First-principles data

When monoclinic ordered NbAs0.25P0.75 (Cc, monoclinic) (Cc site ordering, fraction of unlike pairs = 50%) is calculated with PBE (remark: doubtful: it includes the strain energy of another functional's geometry), the energy difference ΔE with respect to the C2 ordered configuration is -1.309 meV per atom. When Ag2Ga2SeS3 (P1) (P1 order with 58% unlike pairs) is calculated with PBEsol, the energy difference ΔE with respect to the C2 ordered configuration is 72.01 meV per atom. When triclinic ordered Ta0.5Nb0.5P (P1, triclinic) is calculated with PBEsol (remark: doubtful: it includes the strain energy of another functional's geometry), the energy difference ΔE with respect to the C2 ordered configuration is -0.134 meV per atom.